Crystal & Symmetry & Case & Theory & DOS near E$_{F}$ (about ±0.4 eV) [states/eV per atom] \\
\hline
LaZnAl2Si & I4mm & neutral La-on-Al antisite, 25-atom cell & HSE06 & 0.383 \\
CaLa$_{2}$Zn & P4/mmm, No. 123 & - & HSE03 & 0.922 \\
Sc6SiS5 & C2/m & In substituting for Si, 1 in 4 & HSE06 & 0.353 \\
Ta$_{6}$Re$_{6}$S$_{23}$Cl & P1, No. 1 & - & HSE12s & 0.165 \\